Calculated properties

Crystal & Case & Functional & Remark & Cl 2p3/2 binding energy (referenced to the vacuum level of the adsorbate-free surface, calibrated to one measured line) [eV] \\
\hline
HfO2(-111) (monoclinic, fluorinated, F coverage 18.3 nm⁻²) & Cl atom (bonded to Ta; Cl-Ta 2.26 Å; one of 2 alike) of intact adsorbed TaCl5, areal coverage of 0.76 per square nanometer & r2SCAN ΔSCF on r2SCAN+rVV10 geometries & its lab check passed, but had no case like this; the surface is metastable, as it has a lower form; partly dissociated, with a bond stretched by over 18%; a bond of the surface opens & 206.48 \\
hydroxylated wurtzite ZnO(0001), with 5.6 bridging OH per nm² & Cl atom (bonded to Zn of the surface) of the adsorbed product of the step O-SnCl3* + H2O → O-SnCl2(OH)* + HCl (earlier: SnCl4 binds at O-H and loses Cl as HCl), coverage 0.92 per nm² & r2SCAN ΔSCF on r2SCAN+rVV10 geometries & its lab check passed, but had no case like this; the slab has an unscreened polarization field; the slab's own field lowers the top's lines by roughly 0.2 eV against the substrate's; the product may have lower forms & 201.47 \\